Crystal, Case, Method, Remark, Result
a-InGaZnO4 (cooling rate 270 K/ps), "O atom (bonded to 2 In, 1 Ga and 1 Zn; 3.36 Å from the defect) at an O vacancy (charge 0; the missing O was bonded to 2 In and 2 Zn; nearest metals In at 1.4 Å, Zn at 2.0 Å, Zn at 2.0 Å, Zn at 3.3 Å and Ga at 3.3 Å)", HSE06 on r2SCAN geometries, such values missed their lab check; a learned potential made the glass; the structure isn't a minimum in HSE06; includes a lasting rearrangement of the glass, C_Q(¹⁷O) 3.04 MHz
am-SiO2 with a surface OH concentration of 4.1 per nm², "surface O atom (bonded to Si, and to Si of the adsorbate; 0.4 Å below the adsorbate-free surface's top heavy atom) beside the adsorbed product of the step O-H* + SiHCl3 → O-SiHCl2* + HCl, coverage 0.69 per nm²", PBEsol ΔSCF on r2SCAN+rVV10 geometries, "its lab check passed, but had no case like this; one small patch, and a learned potential made the glass; the surface is metastable, as it has a lower form; the product may have lower forms", oxygen 1s ionisation energy referred to the adsorbate-free surface's vacuum level after calibration against a single measured line 538.49 eV; O 1s relative binding energy (substrate line set to zero) 0.33 eV
SiHN(C(CH3)(NCH3))(CH3) adsorbed on Ru(10-11), -, rev-vdW-DF2, "this method missed its lab check; some starts fell apart, so it may be short-lived", "E_form using CH4, NH3, SiH4 and H2 gases as references 0.17 eV"